TASK gives In on Al's site near the interface of amorphous Al2O3 on amorphous InGaZn4O7 (0.9 Å into the amorphous Al2O3 from interface 1, at a site bonded to 4 O) (remark: one site in one model; shallow levels aren't counted) a stable charge state across the a-InGaZn4O7 band gap of 0.00 e.